First-principles data

Cu3Au-type Cu$_3$Pd, -3% biaxial strain in the (001) plane by PBE → near-Fermi-level density of states (DOS, window half-width ≈ 0.2 eV) 0.341 states/eV per atom, Fermi-surface average of v$_F$ 7.347 10⁵ m/s
Al$_2$Sr [Fd$\bar{3}$m, #227], on the lattice of SrPd2 by PBE → near-Fermi-level density of states (DOS, window half-width ≈ 0.2 eV) 0.456 states/eV per atom
In$_4$NPAs$_2$ [R3m, #160] by LDA → near-Fermi-level density of states (DOS, window half-width ≈ 0.2 eV) 0.095 states/eV per atom
InBNP [P$\bar{6}$m2, #187] by r2SCAN+rVV10 (remark: doubtful: it relaxed to a cell whose proportions differ from the given one's by over 8%) → near-Fermi-level density of states (DOS, window half-width ≈ 0.2 eV) 0.573 states/eV per atom
hafnium monosilicide (HfSi) [Cmmm, #65] by r²SCAN → near-Fermi-level density of states (DOS, window half-width ≈ 0.2 eV) 0.423 states/eV per atom, Fermi-surface average of v$_F$ 5.419 10⁵ m/s
ordered Ge$_{0.125}$Sn$_{0.875}$ [P$\bar{4}$3m, #215], -0.8% uniaxial strain along [110] by SCAN → near-Fermi-level density of states (DOS, window half-width ≈ 0.2 eV) 0.078 states/eV per atom, strain energy 0.401 meV atom⁻¹, uniaxial stress (tension positive) -0.499 GPa
BeFe$_2$V [Fm$\bar{3}$m, #225], on the lattice of VFe2Al by LDA → near-Fermi-level density of states (DOS, window half-width ≈ 0.2 eV) 0.869 states/eV per atom, Fermi-surface average of v$_F$ 2.211 10⁵ m/s, near-E$_F$ spin polarization -68.57 %, maximum local spin moment 0.560 Bohr magnetons
CdI2-type platinum(IV) selenide by LDA → near-Fermi-level density of states (DOS, window half-width ≈ 0.2 eV) 0.267 states/eV per atom, Fermi-surface average of v$_F$ 4.688 10⁵ m/s
CuAu [P4/mmm, #123], on the lattice of NiCu by PBE → near-Fermi-level density of states (DOS, window half-width ≈ 0.2 eV) 0.209 states/eV per atom, Fermi-surface average of v$_F$ 12.08 10⁵ m/s
GaAlO3 [Pm-3m] by r²SCAN → near-Fermi-level density of states (DOS, window half-width ≈ 0.2 eV) 0.358 states/eV per atom
Pt$_3$PdGe$_4$ [Pm, #6], +2.25% biaxial strain in the (010) plane by rVV10 → near-Fermi-level density of states (DOS, window half-width ≈ 0.2 eV) 0.279 states/eV per atom
NiPd$_2$PtGe$_4$ [Pm, #6], -4.5% biaxial strain in the (001) plane, other dimensions held by AM05 → near-Fermi-level density of states (DOS, window half-width ≈ 0.2 eV) 0.291 states/eV per atom, strain energy 75.05 meV atom⁻¹, mean in-plane normal stress in the tension-positive convention -19.57 GPa
Fe5Co4Ni [P4/mmm], +1% biaxial strain in the (001) plane by PBEsol → near-Fermi-level density of states (DOS, window half-width ≈ 0.2 eV) 0.928 states/eV per atom, near-E$_F$ spin polarization -70.43 %, maximum local spin moment 2.725 Bohr magnetons, strain energy 1.349 meV atom⁻¹, mean in-plane normal stress in the tension-positive convention 2.222 GPa
WTaS$_2$Se$_2$, atomically thin sheet, +1.6% uniaxial strain in its plane, at right angles to a shortest lattice vector by r²SCAN → near-Fermi-level density of states (DOS, window half-width ≈ 0.2 eV) 0.387 states/eV per atom, strain energy 2.716 meV atom⁻¹, uniaxial stress (tension positive) 1.808 N/m
ZrNbCN [P4/mmm] by r2SCAN+rVV10 → near-Fermi-level density of states (DOS, window half-width ≈ 0.2 eV) 0.346 states/eV per atom, Fermi-surface average of v$_F$ 8.212 10⁵ m/s
tetragonal Be2RuPt [P4/mmm] by PBE → near-Fermi-level density of states (DOS, window half-width ≈ 0.2 eV) 0.622 states/eV per atom, Fermi-surface average of v$_F$ 4.765 10⁵ m/s